Relaxed structures from a DFT study of AlH3(N(CH3)3) adsorbed on Al-terminated θ-CuAl2(001) precovered with 2.2 hfac per nm²

They can include metastable forms and reference structures, such as a clean host or a free molecule. Learned potentials proposed many of the starting structures, and made any amorphous part.

A slab (Al81C23Cu30F24H16NO8), relaxed in rev-vdW-DF2 with the first 60 atoms held:
183
Lattice="13.5152 0 0 0 13.5152 0 0 0 27.5" pbc="T T F"
Al 2.275 0.068 6
Al 5.474 0.428 6
Al 13.447 2.275 6
Al 3.131 2.635 6
Al 7.681 2.771 6
Al 10.88 3.131 6
Al 5.338 4.978 6
Al 8.537 5.338 6
Al 13.087 5.474 6
Al 2.771 5.834 6
Al 10.744 7.681 6
Al 0.428 8.041 6
Al 4.978 8.177 6
Al 8.177 8.537 6
Al 2.635 10.384 6
Al 5.834 10.744 6
Al 10.384 10.88 6
Al 0.068 11.24 6
Al 8.041 13.087 6
Al 11.24 13.447 6
Cu 0 0 7.218
Cu 9.461 1.352 7.218
Cu 5.406 2.703 7.218
Cu 1.352 4.055 7.218
Cu 10.812 5.406 7.218
Cu 6.758 6.758 7.218
Cu 2.703 8.109 7.218
Cu 12.164 9.461 7.218
Cu 8.109 10.812 7.218
Cu 4.055 12.164 7.218
Al 3.987 0.924 8.435
Al 7.186 1.284 8.435
Al 11.736 1.419 8.435
Al 1.419 1.779 8.435
Al 9.393 3.627 8.435
Al 12.591 3.987 8.435
Al 3.627 4.122 8.435
Al 6.826 4.482 8.435
Al 1.284 6.33 8.435
Al 4.482 6.69 8.435
Al 9.033 6.826 8.435
Al 12.232 7.186 8.435
Al 6.69 9.033 8.435
Al 9.889 9.393 8.435
Al 0.924 9.529 8.435
Al 4.122 9.889 8.435
Al 12.096 11.736 8.435
Al 1.779 12.096 8.435
Al 6.33 12.232 8.435
Al 9.529 12.591 8.435
Cu 0 0 9.653
Cu 9.461 1.352 9.653
Cu 5.406 2.703 9.653
Cu 1.352 4.055 9.653
Cu 10.812 5.406 9.653
Cu 6.758 6.758 9.653
Cu 2.703 8.109 9.653
Cu 12.164 9.461 9.653
Cu 8.109 10.812 9.653
Cu 4.055 12.164 9.653
Al 2.84 5.79 10.713
Al 8.236 8.534 10.704
Al 8.014 13.123 10.718
Al 2.274 0.062 10.845
Al 3.132 2.577 10.761
Al 10.953 3.13 10.751
Al 8.518 5.299 10.837
Al 0.372 7.987 10.81
Al 2.628 10.396 10.756
Al 0.059 11.269 10.822
Al 5.496 0.416 10.913
Al 13.461 2.268 10.86
Al 7.694 2.74 10.909
Al 5.402 4.937 10.876
Al 13.04 5.425 10.906
Al 10.777 7.689 10.873
Al 4.984 8.254 10.866
Al 5.818 10.783 10.884
Al 10.364 10.919 10.897
Al 11.244 13.454 10.909
Cu 9.537 1.387 12.123
Cu 1.334 4.071 12.091
Cu 6.697 6.756 12.148
Cu 2.648 8.158 12.111
Cu 8.075 10.882 12.05
Cu 4.072 12.158 12.125
Cu 0.016 0.004 12.166
Cu 5.495 2.67 12.175
Cu 10.815 5.47 12.167
Cu 12.076 9.53 12.197
Al 0.895 9.759 12.939
Al 9.473 3.676 13.038
Al 3.608 4.066 13.046
Al 1.254 6.366 12.963
Al 4.314 6.595 12.967
Al 8.985 7.066 12.995
Al 3.893 1.002 13.096
Al 6.877 9.029 13.092
Al 11.806 1.577 13.184
Al 1.389 1.886 13.234
Al 12.018 11.809 13.209
Al 9.042 12.765 13.219
Al 1.902 12.338 13.333
Al 7.317 1.381 13.416
Al 12.671 4.08 13.414
Al 11.888 7.426 13.438
Al 9.731 9.59 13.382
Al 3.474 10.094 13.407
Al 6.56 4.648 13.455
Al 6.214 11.896 13.464
O 13.409 6.654 14.232
O 8.103 3.912 14.296
O 10.412 12.088 14.316
O 6.038 10.11 14.358
H 11.988 0.77 14.777
H 0.766 1.662 14.86
O 12.925 11.818 14.921
O 5.66 12.826 14.923
O 5.637 4.796 14.995
C 13.113 5.43 15.024
O 10.959 7.522 14.996
C 4.742 9.938 15.044
H 1.66 12.961 14.98
Al 0.033 0.088 15.09
C 7.761 2.673 15.06
F 5.17 7.569 15.067
C 10.137 10.841 15.062
F 1.981 5.458 15.239
F 10.15 2.73 15.3
F 8.058 11.906 15.613
C 4.765 8.645 15.841
F 0.669 9.049 15.752
C 11.292 10.338 15.825
C 12.548 10.797 15.775
C 8.976 2.334 15.919
C 0.804 5.288 15.937
C 11.927 5.539 15.908
C 11.001 6.513 15.882
C 4.982 12.28 15.941
C 6.643 2.876 16.007
C 5.754 3.882 15.968
C 4.505 11.024 16.029
C 9.044 11.097 16.094
F 9.079 1.002 16.153
F 8.652 6.528 16.237
F 3.538 8.348 16.319
H 12.755 2.462 16.44
F 0.846 4.068 16.522
H 11.079 9.492 16.479
F 8.477 9.946 16.503
C 0.151 10.082 16.486
F 3.484 3.582 16.593
F 4.204 0.878 16.673
H 11.838 4.762 16.667
F 1.202 10.914 16.743
H 6.598 2.176 16.839
F 0.851 6.204 16.933
C 9.863 6.558 16.87
F 5.625 8.657 16.882
H 3.936 10.757 16.919
H 11.44 1.407 17.031
H 1.643 1.683 16.985
C 4.703 4.028 17.041
N 13.366 0.536 17.117
F 9.017 2.934 17.133
C 4.802 13.241 17.086
C 12.473 1.727 17.199
F 9.501 11.735 17.217
F 4.528 5.322 17.396
H 1.848 0.011 17.585
F 6 0.079 17.627
C 1.208 0.899 17.615
F 9.889 7.716 17.59
H 11.824 12.674 17.631
F 13.261 9.55 17.658
F 9.886 5.538 17.752
C 12.784 13.024 18.027
H 13.477 12.187 18.139
F 4.047 12.741 18.096
H 12.56 2.179 18.201
F 4.984 3.326 18.161
H 1.137 1.264 18.652
H 12.62 13.478 19.018

A slab (Al81C23Cu30F24H16NO8), relaxed in rev-vdW-DF2 with the first 60 atoms held:
183
Lattice="13.5152 0 0 0 13.5152 0 0 0 27.5" pbc="T T F"
Al 2.275 0.068 6
Al 5.474 0.428 6
Al 13.447 2.275 6
Al 3.131 2.635 6
Al 7.681 2.771 6
Al 10.88 3.131 6
Al 5.338 4.978 6
Al 8.537 5.338 6
Al 13.087 5.474 6
Al 2.771 5.834 6
Al 10.744 7.681 6
Al 0.428 8.041 6
Al 4.978 8.177 6
Al 8.177 8.537 6
Al 2.635 10.384 6
Al 5.834 10.744 6
Al 10.384 10.88 6
Al 0.068 11.24 6
Al 8.041 13.087 6
Al 11.24 13.447 6
Cu 0 0 7.218
Cu 9.461 1.352 7.218
Cu 5.406 2.703 7.218
Cu 1.352 4.055 7.218
Cu 10.812 5.406 7.218
Cu 6.758 6.758 7.218
Cu 2.703 8.109 7.218
Cu 12.164 9.461 7.218
Cu 8.109 10.812 7.218
Cu 4.055 12.164 7.218
Al 3.987 0.924 8.435
Al 7.186 1.284 8.435
Al 11.736 1.419 8.435
Al 1.419 1.779 8.435
Al 9.393 3.627 8.435
Al 12.591 3.987 8.435
Al 3.627 4.122 8.435
Al 6.826 4.482 8.435
Al 1.284 6.33 8.435
Al 4.482 6.69 8.435
Al 9.033 6.826 8.435
Al 12.232 7.186 8.435
Al 6.69 9.033 8.435
Al 9.889 9.393 8.435
Al 0.924 9.529 8.435
Al 4.122 9.889 8.435
Al 12.096 11.736 8.435
Al 1.779 12.096 8.435
Al 6.33 12.232 8.435
Al 9.529 12.591 8.435
Cu 0 0 9.653
Cu 9.461 1.352 9.653
Cu 5.406 2.703 9.653
Cu 1.352 4.055 9.653
Cu 10.812 5.406 9.653
Cu 6.758 6.758 9.653
Cu 2.703 8.109 9.653
Cu 12.164 9.461 9.653
Cu 8.109 10.812 9.653
Cu 4.055 12.164 9.653
Al 5.318 5.02 10.721
Al 2.814 5.851 10.715
Al 8.258 8.538 10.723
Al 0.146 11.226 10.72
Al 2.278 0.076 10.804
Al 5.505 0.437 10.769
Al 13.401 2.317 10.752
Al 3.113 2.598 10.818
Al 0.433 7.996 10.848
Al 11.197 13.437 10.844
Al 7.683 2.754 10.917
Al 10.831 3.178 10.895
Al 8.547 5.301 10.851
Al 13.083 5.454 10.932
Al 10.818 7.68 10.864
Al 4.989 8.19 10.901
Al 2.71 10.382 10.851
Al 5.839 10.736 10.861
Al 10.37 10.868 10.911
Al 8.076 13.11 10.884
Cu 13.488 0.045 12.095
Cu 5.383 2.746 12.09
Cu 1.396 4.084 12.088
Cu 6.801 6.806 12.103
Cu 12.18 9.47 12.142
Cu 9.452 1.421 12.204
Cu 10.874 5.445 12.197
Cu 2.768 8.192 12.162
Cu 8.134 10.891 12.167
Cu 4.047 12.164 12.155
Al 3.718 4.38 12.926
Al 11.852 1.657 13.001
Al 6.763 4.567 13.024
Al 1.478 6.356 13.04
Al 9.117 7.095 12.969
Al 0.969 9.793 12.955
Al 12.09 11.801 12.998
Al 6.324 12.498 13.024
Al 3.995 0.964 13.098
Al 1.395 1.84 13.09
Al 6.804 9.092 13.075
Al 1.769 12.336 13.228
Al 7.091 1.496 13.407
Al 4.598 6.814 13.378
Al 12.119 7.344 13.421
Al 9.675 3.721 13.462
Al 12.798 4.097 13.457
Al 9.978 9.566 13.47
Al 3.833 10.124 13.517
Al 9.204 12.85 13.471
O 7.968 3.951 14.318
O 0.141 6.584 14.316
O 5.378 9.322 14.286
O 10.728 12.101 14.279
O 10.523 3.289 14.997
O 11.175 7.541 14.951
C 5.042 8.067 15.012
H 1.872 12.738 15
O 8.181 12.831 14.978
H 4.076 0.919 15.1
H 1.323 1.883 15.12
C 7.555 2.728 15.064
C 13.272 5.371 15.092
O 2.969 10.241 15.114
C 10.455 10.87 15.086
F 7.419 8.055 15.253
F 12.845 10.868 15.272
Al 2.46 0.726 15.389
F 5.431 3.821 15.426
F 2.117 4.886 15.382
C 8.626 2.147 15.906
C 9.936 2.441 15.859
C 11.222 6.594 15.908
C 6.231 7.755 15.904
C 3.872 8.173 15.911
C 2.993 9.19 15.95
C 8.294 11.868 15.909
F 11.896 1.119 16.043
C 6.449 3.127 16.029
C 0.907 5.01 16.019
C 12.12 5.601 15.988
C 11.667 10.774 16.001
C 9.276 10.954 15.975
F 8.96 5.996 16.213
F 6.256 6.452 16.243
F 5.956 11.626 16.247
F 0.706 8.685 16.314
H 8.288 1.408 16.63
F 5.89 2.015 16.584
F 0.653 3.817 16.622
H 3.761 7.355 16.625
F 11.708 9.65 16.717
C 10.916 1.758 16.772
H 11.992 4.862 16.776
C 10.035 6.577 16.836
H 9.238 10.195 16.757
C 1.835 9.144 16.918
F 11.738 11.813 16.882
C 7.15 11.863 16.885
F 1.127 5.907 17.01
F 6.863 3.905 17.056
F 6.28 8.467 17.053
H 3.243 12.056 17.125
F 9.636 7.82 17.206
H 0.801 12.675 17.272
N 2.45 0.499 17.393
F 1.534 10.386 17.401
F 7.006 13.08 17.492
H 4.453 13.328 17.477
F 10.354 0.836 17.576
H 0.369 0.87 17.576
F 11.581 2.641 17.573
C 3.45 12.957 17.716
C 1.085 0.072 17.809
H 3.808 2.09 17.763
H 2.073 2.53 17.882
F 7.276 10.946 17.858
F 10.256 5.868 17.964
F 2.072 8.353 17.986
C 2.818 1.757 18.098
H 3.394 12.711 18.789
H 1.075 13.387 18.892
H 2.847 1.572 19.184

A slab (Al81C23Cu30F24H16NO8), relaxed in rev-vdW-DF2 with the first 60 atoms held:
183
Lattice="13.5152 0 0 0 13.5152 0 0 0 27.5" pbc="T T F"
Al 2.275 0.068 6
Al 5.474 0.428 6
Al 13.447 2.275 6
Al 3.131 2.635 6
Al 7.681 2.771 6
Al 10.88 3.131 6
Al 5.338 4.978 6
Al 8.537 5.338 6
Al 13.087 5.474 6
Al 2.771 5.834 6
Al 10.744 7.681 6
Al 0.428 8.041 6
Al 4.978 8.177 6
Al 8.177 8.537 6
Al 2.635 10.384 6
Al 5.834 10.744 6
Al 10.384 10.88 6
Al 0.068 11.24 6
Al 8.041 13.087 6
Al 11.24 13.447 6
Cu 0 0 7.218
Cu 9.461 1.352 7.218
Cu 5.406 2.703 7.218
Cu 1.352 4.055 7.218
Cu 10.812 5.406 7.218
Cu 6.758 6.758 7.218
Cu 2.703 8.109 7.218
Cu 12.164 9.461 7.218
Cu 8.109 10.812 7.218
Cu 4.055 12.164 7.218
Al 3.987 0.924 8.435
Al 7.186 1.284 8.435
Al 11.736 1.419 8.435
Al 1.419 1.779 8.435
Al 9.393 3.627 8.435
Al 12.591 3.987 8.435
Al 3.627 4.122 8.435
Al 6.826 4.482 8.435
Al 1.284 6.33 8.435
Al 4.482 6.69 8.435
Al 9.033 6.826 8.435
Al 12.232 7.186 8.435
Al 6.69 9.033 8.435
Al 9.889 9.393 8.435
Al 0.924 9.529 8.435
Al 4.122 9.889 8.435
Al 12.096 11.736 8.435
Al 1.779 12.096 8.435
Al 6.33 12.232 8.435
Al 9.529 12.591 8.435
Cu 0 0 9.653
Cu 9.461 1.352 9.653
Cu 5.406 2.703 9.653
Cu 1.352 4.055 9.653
Cu 10.812 5.406 9.653
Cu 6.758 6.758 9.653
Cu 2.703 8.109 9.653
Cu 12.164 9.461 9.653
Cu 8.109 10.812 9.653
Cu 4.055 12.164 9.653
Al 10.677 7.721 10.711
Al 2.593 10.4 10.726
Al 5.81 10.653 10.743
Al 2.248 0.076 10.834
Al 13.454 2.277 10.839
Al 3.105 2.624 10.78
Al 7.673 2.813 10.815
Al 10.955 3.136 10.799
Al 5.339 4.983 10.751
Al 8.505 5.342 10.796
Al 0.42 7.994 10.848
Al 0.068 11.275 10.809
Al 7.946 13.128 10.753
Al 5.438 0.464 10.883
Al 13.076 5.447 10.924
Al 2.791 5.835 10.86
Al 4.983 8.133 10.893
Al 8.14 8.555 10.853
Al 10.374 10.879 10.88
Al 11.269 13.451 10.899
Cu 9.56 1.425 12.115
Cu 5.398 2.702 12.105
Cu 1.318 4.103 12.106
Cu 10.823 5.394 12.144
Cu 6.778 6.775 12.127
Cu 2.727 8.117 12.136
Cu 12.197 9.521 12.144
Cu 8.064 10.795 12.14
Cu 4.051 12.191 12.131
Cu 13.513 0.025 12.187
Al 1.071 9.779 12.939
Al 9.503 12.641 12.918
Al 3.737 1.063 12.994
Al 9.176 3.8 12.992
Al 9.152 6.995 12.981
Al 12.191 7.261 13.019
Al 4.224 9.929 12.98
Al 6.299 12.258 12.997
Al 7.384 1.429 13.138
Al 3.622 4.25 13.1
Al 11.802 1.598 13.235
Al 1.286 1.951 13.259
Al 6.282 4.68 13.299
Al 1.537 6.315 13.283
Al 9.987 9.485 13.325
Al 12.26 11.699 13.286
Al 1.886 12.277 13.318
Al 4.56 6.868 13.397
Al 7.119 8.918 13.45
Al 12.606 4.128 13.461
O 6.649 0.075 14.326
O 7.675 3.946 14.295
O 13.502 6.674 14.28
O 5.481 9.315 14.276
O 10.569 11.985 14.275
O 2.522 5.486 14.66
H 11.998 0.782 14.838
C 7.588 2.562 14.834
H 0.812 1.666 14.906
O 7.92 8.195 14.94
H 1.689 12.966 14.946
C 4.923 8.16 15.043
C 10.221 10.759 15.024
Al 0.06 0.093 15.106
C 13.064 5.511 15.095
O 12.994 11.808 15.068
F 9.893 3.051 15.246
F 3.099 9.687 15.196
F 11.067 6.803 15.344
C 6.08 0.772 15.372
F 7.923 11.43 15.408
C 6.393 2.075 15.586
F 4.551 12.491 15.727
C 8.761 2.436 15.779
C 1.923 4.986 15.768
C 5.874 7.49 15.949
C 7.214 7.544 15.883
C 3.85 8.774 15.919
C 11.34 10.278 15.853
C 12.579 10.785 15.891
F 9.101 1.149 16.008
C 0.6 4.98 15.985
C 11.977 6.026 16.019
F 0.605 8.985 16.038
C 9.099 11.097 16.004
F 3.492 3.256 16.11
F 8.716 5.75 16.169
C 5.282 13.453 16.346
H 5.928 2.622 16.411
F 3.011 7.851 16.423
H 13.32 2.591 16.511
H 11.12 9.415 16.486
F 11.319 5.005 16.61
C 2.881 4.33 16.719
H 5.415 6.903 16.743
C 0.138 10.087 16.682
C 8.059 6.739 16.839
F 8.842 10.076 16.842
F 9.431 12.172 16.787
H 11.748 1.838 16.895
H 0.252 4.565 16.929
F 1.206 10.901 16.907
F 8.587 3.015 16.995
F 12.433 6.827 17.024
F 4.337 9.487 16.966
N 13.432 0.564 17.123
F 4.432 0.702 17.073
H 1.891 1.339 17.071
F 3.886 5.145 17.117
C 12.8 1.911 17.193
F 6.101 12.819 17.221
F 9.014 7.481 17.456
H 11.628 13.014 17.483
H 1.764 13.168 17.647
C 1.297 0.644 17.677
F 2.277 3.854 17.833
F 7.325 6.141 17.807
F 13.202 9.666 17.889
C 12.604 13.168 17.959
H 13.112 12.21 18.09
H 12.867 2.293 18.225
H 1.264 1.008 18.716
H 12.456 0.108 18.952

A slab (Al81C23Cu30F24H16NO8), relaxed in rev-vdW-DF2 with the first 60 atoms held:
183
Lattice="13.5152 0 0 0 13.5152 0 0 0 30" pbc="T T F"
Al 2.275 0.068 6
Al 5.474 0.428 6
Al 13.447 2.275 6
Al 3.131 2.635 6
Al 7.681 2.771 6
Al 10.88 3.131 6
Al 5.338 4.978 6
Al 8.537 5.338 6
Al 13.087 5.474 6
Al 2.771 5.834 6
Al 10.744 7.681 6
Al 0.428 8.041 6
Al 4.978 8.177 6
Al 8.177 8.537 6
Al 2.635 10.384 6
Al 5.834 10.744 6
Al 10.384 10.88 6
Al 0.068 11.24 6
Al 8.041 13.087 6
Al 11.24 13.447 6
Cu 0 0 7.218
Cu 9.461 1.352 7.218
Cu 5.406 2.703 7.218
Cu 1.352 4.055 7.218
Cu 10.812 5.406 7.218
Cu 6.758 6.758 7.218
Cu 2.703 8.109 7.218
Cu 12.164 9.461 7.218
Cu 8.109 10.812 7.218
Cu 4.055 12.164 7.218
Al 3.987 0.924 8.435
Al 7.186 1.284 8.435
Al 11.736 1.419 8.435
Al 1.419 1.779 8.435
Al 9.393 3.627 8.435
Al 12.591 3.987 8.435
Al 3.627 4.122 8.435
Al 6.826 4.482 8.435
Al 1.284 6.33 8.435
Al 4.482 6.69 8.435
Al 9.033 6.826 8.435
Al 12.232 7.186 8.435
Al 6.69 9.033 8.435
Al 9.889 9.393 8.435
Al 0.924 9.529 8.435
Al 4.122 9.889 8.435
Al 12.096 11.736 8.435
Al 1.779 12.096 8.435
Al 6.33 12.232 8.435
Al 9.529 12.591 8.435
Cu 0 0 9.653
Cu 9.461 1.352 9.653
Cu 5.406 2.703 9.653
Cu 1.352 4.055 9.653
Cu 10.812 5.406 9.653
Cu 6.758 6.758 9.653
Cu 2.703 8.109 9.653
Cu 12.164 9.461 9.653
Cu 8.109 10.812 9.653
Cu 4.055 12.164 9.653
Al 10.728 7.725 10.718
Al 8.213 8.558 10.728
Al 0.149 11.232 10.72
Al 5.533 0.414 10.764
Al 3.08 2.618 10.844
Al 7.689 2.788 10.8
Al 10.912 3.139 10.786
Al 5.293 5.017 10.769
Al 8.525 5.322 10.826
Al 0.437 8.005 10.848
Al 5.831 10.684 10.83
Al 2.26 0.056 10.912
Al 13.462 2.291 10.869
Al 13.087 5.467 10.896
Al 2.722 5.873 10.891
Al 4.972 8.151 10.938
Al 2.709 10.371 10.872
Al 10.408 10.887 10.913
Al 8.116 13.082 10.872
Al 11.253 13.431 10.872
Cu 0.005 0.055 12.123
Cu 5.355 2.725 12.108
Cu 10.784 5.462 12.066
Cu 6.808 6.789 12.09
Cu 12.22 9.495 12.106
Cu 9.492 1.344 12.154
Cu 1.339 4.126 12.18
Cu 2.754 8.121 12.189
Cu 8.187 10.858 12.157
Cu 4.058 12.16 12.166
Al 9.129 7.082 12.927
Al 3.736 4.351 13.024
Al 1.019 9.764 12.993
Al 6.376 12.377 13.005
Al 3.942 0.983 13.056
Al 7.151 1.384 13.092
Al 11.761 1.655 13.118
Al 9.391 3.656 13.113
Al 6.846 4.494 13.092
Al 12.138 7.269 13.053
Al 6.866 9.059 13.071
Al 12.312 11.744 13.134
Al 12.477 4.207 13.338
Al 1.055 2.039 13.399
Al 4.707 6.776 13.447
Al 10.022 9.512 13.396
Al 3.957 10.028 13.439
Al 1.812 12.272 13.435
Al 1.549 6.401 13.458
Al 9.343 12.782 13.453
O 2.511 1.307 14.282
O 13.367 6.629 14.309
O 5.49 9.292 14.309
O 10.852 11.999 14.295
O 13.319 1.831 14.76
O 2.943 10.088 14.936
C 12.928 5.388 15.02
O 2.386 5.882 14.969
C 10.471 10.759 15.035
O 8.373 12.906 14.969
C 2.222 0.067 15.071
C 5.159 8.053 15.076
F 4.603 0.14 15.219
F 10.886 6.62 15.315
F 7.556 7.929 15.268
F 12.849 10.679 15.273
C 13.493 0.968 15.799
C 1.778 5.051 15.834
C 0.46 4.783 15.874
C 11.768 5.76 15.939
C 6.365 7.71 15.946
C 3.066 9.168 15.915
C 11.648 10.413 15.934
C 9.301 10.922 15.928
C 8.41 11.928 15.889
C 1.035 0.154 15.95
C 4.021 8.23 15.998
C 3.439 13.465 15.977
F 3.744 3.748 16.071
F 11.159 0.839 16.181
F 6.112 11.506 16.197
F 11.063 4.659 16.289
F 6.347 6.407 16.308
F 0.817 8.564 16.277
F 11.641 9.112 16.27
H 0.098 4.07 16.614
F 3.533 12.289 16.592
H 9.199 10.165 16.708
C 12.368 1.041 16.798
C 2.75 4.386 16.774
H 3.962 7.509 16.812
C 7.24 11.962 16.84
H 1.048 13 16.813
F 3.493 0.915 16.924
C 1.907 9.142 16.878
F 12.136 6.383 17.077
F 6.472 8.44 17.075
F 11.72 11.127 17.073
F 1.519 10.386 17.257
F 6.963 13.219 17.259
F 12.297 2.276 17.364
F 2.173 3.472 17.577
F 3.384 5.29 17.571
F 12.486 0.145 17.787
F 7.414 11.185 17.924
F 2.162 8.429 17.992
H 4.4 2.272 19.031
H 5.646 4.403 19.102
H 5.931 1.397 19.382
H 7.147 3.473 19.45
C 5.058 1.888 19.829
C 6.281 3.976 19.898
H 4.509 1.156 20.435
H 3.679 4.076 20.543
H 6.636 4.779 20.556
N 5.514 2.995 20.7
H 7.89 1.588 21.288
C 4.344 3.66 21.32
H 3.792 2.927 21.922
H 4.694 4.467 21.975
Al 6.73 2.236 22.199
H 5.696 1.223 22.899
H 7.085 3.599 22.974

A slab (Al80C20Cu30F24H4O8), relaxed in rev-vdW-DF2 with the first 60 atoms held:
166
Lattice="13.5152 0 0 0 13.5152 0 0 0 27.5" pbc="T T F"
Al 2.275 0.068 6
Al 5.474 0.428 6
Al 13.447 2.275 6
Al 3.131 2.635 6
Al 7.681 2.771 6
Al 10.88 3.131 6
Al 5.338 4.978 6
Al 8.537 5.338 6
Al 13.087 5.474 6
Al 2.771 5.834 6
Al 10.744 7.681 6
Al 0.428 8.041 6
Al 4.978 8.177 6
Al 8.177 8.537 6
Al 2.635 10.384 6
Al 5.834 10.744 6
Al 10.384 10.88 6
Al 0.068 11.24 6
Al 8.041 13.087 6
Al 11.24 13.447 6
Cu 0 0 7.218
Cu 9.461 1.352 7.218
Cu 5.406 2.703 7.218
Cu 1.352 4.055 7.218
Cu 10.812 5.406 7.218
Cu 6.758 6.758 7.218
Cu 2.703 8.109 7.218
Cu 12.164 9.461 7.218
Cu 8.109 10.812 7.218
Cu 4.055 12.164 7.218
Al 3.987 0.924 8.435
Al 7.186 1.284 8.435
Al 11.736 1.419 8.435
Al 1.419 1.779 8.435
Al 9.393 3.627 8.435
Al 12.591 3.987 8.435
Al 3.627 4.122 8.435
Al 6.826 4.482 8.435
Al 1.284 6.33 8.435
Al 4.482 6.69 8.435
Al 9.033 6.826 8.435
Al 12.232 7.186 8.435
Al 6.69 9.033 8.435
Al 9.889 9.393 8.435
Al 0.924 9.529 8.435
Al 4.122 9.889 8.435
Al 12.096 11.736 8.435
Al 1.779 12.096 8.435
Al 6.33 12.232 8.435
Al 9.529 12.591 8.435
Cu 0 0 9.653
Cu 9.461 1.352 9.653
Cu 5.406 2.703 9.653
Cu 1.352 4.055 9.653
Cu 10.812 5.406 9.653
Cu 6.758 6.758 9.653
Cu 2.703 8.109 9.653
Cu 12.164 9.461 9.653
Cu 8.109 10.812 9.653
Cu 4.055 12.164 9.653
Al 10.938 3.125 10.729
Al 2.839 5.791 10.737
Al 8.222 8.546 10.725
Al 2.59 10.399 10.748
Al 8.007 13.134 10.719
Al 2.305 0.093 10.764
Al 13.482 2.284 10.829
Al 3.159 2.607 10.781
Al 0.371 7.984 10.818
Al 5.488 0.416 10.917
Al 7.696 2.753 10.919
Al 5.429 4.939 10.907
Al 8.526 5.322 10.874
Al 13.059 5.438 10.917
Al 10.764 7.698 10.875
Al 4.977 8.255 10.888
Al 5.837 10.775 10.877
Al 10.377 10.911 10.913
Al 0 11.275 10.891
Al 11.232 13.432 10.851
Cu 8.097 10.926 12.04
Cu 0.004 0.043 12.141
Cu 9.526 1.377 12.094
Cu 1.34 4.031 12.127
Cu 10.807 5.491 12.145
Cu 2.629 8.12 12.126
Cu 4.065 12.127 12.057
Cu 5.505 2.651 12.219
Cu 6.714 6.813 12.174
Cu 12.069 9.543 12.201
Al 1.727 1.695 13.048
Al 11.854 1.66 13.007
Al 1.261 6.325 13.046
Al 4.337 6.587 12.999
Al 0.855 9.676 13.026
Al 9.578 3.644 13.073
Al 3.64 4.071 13.064
Al 9.003 7.121 13.055
Al 6.873 9.145 13.14
Al 1.829 12.218 13.104
Al 9.141 12.759 13.211
Al 4.238 0.759 13.396
Al 7.363 1.352 13.419
Al 12.627 4.118 13.411
Al 11.896 7.437 13.438
Al 9.747 9.663 13.403
Al 3.478 10.072 13.362
Al 12.168 11.914 13.378
Al 6.232 12.081 13.413
Al 6.674 4.669 13.459
O 8.2 3.866 14.301
O 13.375 6.656 14.282
O 10.519 12.142 14.344
O 6.033 10.372 14.357
O 5.221 13.123 14.742
O 10.803 7.398 14.896
O 13.124 11.503 14.855
O 5.814 4.904 15.015
C 13.042 5.408 15.032
C 4.741 10.115 15.016
C 7.801 2.638 15.058
C 10.182 10.877 15.073
F 1.904 5.449 15.185
F 5.498 7.852 15.166
F 10.189 2.368 15.297
F 8.114 12.03 15.515
F 0.929 9.165 15.801
C 12.599 10.654 15.763
C 4.53 12.529 15.775
C 0.746 5.125 15.896
C 11.872 5.526 15.932
C 10.904 6.455 15.855
C 4.89 8.868 15.877
C 11.301 10.33 15.875
C 4.298 11.214 15.906
C 8.979 2.276 15.963
C 6.674 2.893 15.989
C 5.866 3.968 15.973
C 9.064 11.186 16.065
F 0.825 3.824 16.237
F 8.563 6.403 16.224
F 3.591 1.127 16.282
F 3.689 8.408 16.284
F 8.868 1.01 16.414
F 8.427 10.059 16.44
F 3.586 3.983 16.633
H 11.012 9.593 16.624
C 0.133 9.978 16.603
H 11.826 4.795 16.743
H 6.58 2.187 16.814
H 3.708 10.91 16.772
C 4.104 13.505 16.842
C 9.774 6.534 16.852
F 9.12 3.077 17.04
F 0.821 5.852 17.027
F 5.657 9.051 16.972
C 4.861 4.207 17.076
F 0.982 10.863 17.175
F 9.477 11.812 17.188
F 4.902 5.492 17.501
F 9.752 7.747 17.468
F 5.165 0.377 17.599
F 13.145 9.189 17.565
F 3.173 13.001 17.67
F 9.846 5.595 17.809
F 5.051 3.407 18.145
